Calculated properties

Hf3IrAl3Si2 (P-62m) by r²SCAN → ε″ (interband, 0.5 eV) 61, ε″ (interband, 0.75 eV) 41, ε″ (interband, 1 eV) 31, ε″ (interband, 1.25 eV) 23, ε″ (interband, 1.5 eV) 20, ε″ (interband, 2 eV) 26
ScHf₂Si₂ (P4/mbm) by r²SCAN → ε″ (interband, 0.5 eV) 44, ε″ (interband, 0.75 eV) 36, ε″ (interband, 1 eV) 32, ε″ (interband, 1.25 eV) 27, ε″ (interband, 1.5 eV) 20, ε″ (interband, 2 eV) 20
Mg₂NiCu₅ (P4/mmm) by r²SCAN → ε″ (interband, 0.5 eV) 58, ε″ (interband, 0.75 eV) 31, ε″ (interband, 1 eV) 24, ε″ (interband, 1.25 eV) 23, ε″ (interband, 1.5 eV) 19, ε″ (interband, 2 eV) 11
Ba₂ThIrO₆ (Fm-3m) by r²SCAN → ε″ (interband, 3 eV) 1.0, ε″ (interband, 5 eV) 1.8
Nb₂Cr₃Ir (P6₃/mmc) by r²SCAN → ε″ (interband, 3 eV) 24, ε″ (interband, 5 eV) 13
AgIn₄Sn₄ (I-42m) by r²SCAN → ε″ (interband, 3 eV) 5.2, ε″ (interband, 5 eV) 3.5
BaMg₃Au (Pm-3m) by r²SCAN → ε″ (interband, 0.5 eV) 18, ε″ (interband, 0.75 eV) 18, ε″ (interband, 1 eV) 21, ε″ (interband, 1.25 eV) 26, ε″ (interband, 1.5 eV) 23, ε″ (interband, 2 eV) 18
Ba₂Pt₆BSb (R-3m) by r²SCAN → ε″ (interband, 0.5 eV) 84, ε″ (interband, 0.75 eV) 37, ε″ (interband, 1 eV) 32, ε″ (interband, 1.25 eV) 31, ε″ (interband, 1.5 eV) 22, ε″ (interband, 2 eV) 18
Ir₂ZnSi (P4/mmm) by r²SCAN → ε″ (interband, 3 eV) 12, ε″ (interband, 5 eV) 7.3
La₂Pd₅Cu₂Ag (P4/mbm) by r²SCAN → ε″ (interband, 0.5 eV) 66, ε″ (interband, 0.75 eV) 47, ε″ (interband, 1 eV) 27, ε″ (interband, 1.25 eV) 22, ε″ (interband, 1.5 eV) 19, ε″ (interband, 2 eV) 27
HfTe (P-6m2) by r²SCAN → ε″ (interband, 3 eV) 14, ε″ (interband, 5 eV) 14
ordered Ba₁.₅Sr₁.₅Au₂ (Amm2) by r²SCAN → ε″ (interband, 0.5 eV) 58, ε″ (interband, 0.75 eV) 47, ε″ (interband, 1 eV) 39, ε″ (interband, 1.25 eV) 24, ε″ (interband, 1.5 eV) 17, ε″ (interband, 2 eV) 9.6
Sr₂MgIr₃Sb₄ (P-4m2) by r²SCAN → ε″ (interband, 3 eV) 7.2, ε″ (interband, 5 eV) 8.1
Ca₃Ni₃Zn₈ (Immm) by r²SCAN → ε″ (interband, 0.5 eV) 107, ε″ (interband, 0.75 eV) 50, ε″ (interband, 1 eV) 34, ε″ (interband, 1.25 eV) 28, ε″ (interband, 1.5 eV) 22, ε″ (interband, 2 eV) 17
SrYPt₂P₂ (P-3m1) by r²SCAN → ε″ (interband, 3 eV) 5.1, ε″ (interband, 5 eV) 7.6
TaVMo₆ (Cmmm) by r²SCAN → ε″ (interband, 3 eV) 22, ε″ (interband, 5 eV) 18
Pd₃PtIn₂ (Cmmm) by r²SCAN → ε″ (interband, 0.5 eV) 42, ε″ (interband, 0.75 eV) 45, ε″ (interband, 1 eV) 42, ε″ (interband, 1.25 eV) 32, ε″ (interband, 1.5 eV) 23, ε″ (interband, 2 eV) 19
V₄Cr₃Pt (P4/mmm) by r²SCAN → ε″ (interband, 3 eV) 28, ε″ (interband, 5 eV) 8.9
SrCaRhZn (R3m) by r²SCAN+rVV10 → ε″ (interband, 3 eV) 6.8, ε″ (interband, 5 eV) 2.0
Zr2Mn (P-3m1) by r²SCAN → ε″ (interband, 0.5 eV) 102, ε″ (interband, 0.75 eV) 71, ε″ (interband, 1 eV) 53, ε″ (interband, 1.25 eV) 46, ε″ (interband, 1.5 eV) 32, ε″ (interband, 2 eV) 21
ThSiS (I4/mmm) by r²SCAN → ε″ (interband, 0.5 eV) 31, ε″ (interband, 0.75 eV) 4.8, ε″ (interband, 1 eV) 2.7, ε″ (interband, 1.25 eV) 6.3, ε″ (interband, 1.5 eV) 6.6, ε″ (interband, 2 eV) 9.0
Nb₃WIr₄ (Pmmm) by r²SCAN → ε″ (interband, 0.5 eV) 56, ε″ (interband, 0.75 eV) 37, ε″ (interband, 1 eV) 22, ε″ (interband, 1.25 eV) 14, ε″ (interband, 1.5 eV) 15, ε″ (interband, 2 eV) 24
ScCoCuAl (F-43m) by r²SCAN → ε″ (interband, 3 eV) 9.3, ε″ (interband, 5 eV) 11
RhZnSn₄ (I4/mcm) by r²SCAN → ε″ (interband, 3 eV) 20, ε″ (interband, 5 eV) 7.1